Computed values

PBEsol gives the A-Gd₂O₃ (0001) surface (11.7 Å film) a γ_surf of 0.9 J/m^2.

LDA predicts that AlGa₄PAs₄ (space group I4̄m2, No. 119) (remark: doubtful: it includes the strain energy of another functional's geometry) has an E_form of -0.4 eV per atom.

PBE gives InAl₇P₆As₂ (space group C2, No. 5) an a of 23.11 Å, a b of 5.618 Å and a lattice constant c of 5.618 Å.

r2SCAN predicts that TiCu2 (space group Cmcm) has an electronic density of states near the Fermi level (within about 0.2 eV) of 0.516 states/eV per atom.